First-principles data

With r2SCAN meta-GGA, we obtain for Ba3IrN3 (P63/m) a number of electrons in occupied 5p states per Ba atom of 6.0, an occupied Ba 5p band center relative to the Fermi level of -13.61 eV, a number of electrons in occupied 5d states per Ir atom of 6.9, an occupied Ir 5d band center relative to the Fermi level of -4.42 eV, a number of electrons in occupied 2p states per N atom of 4.3 and an occupied N 2p band center relative to the Fermi level of -3.60 eV.
With r2SCAN meta-GGA, we obtain for Y4MgPdZn2 intermetallic (R-3m) an elastic constant C11 of 104 GPa, an elastic constant C12 of 51.0 GPa, an elastic constant C13 of 36.4 GPa, an elastic constant C33 of 121 GPa, an elastic constant C44 of 29.1 GPa and an elastic constant C14 of -6.5 GPa.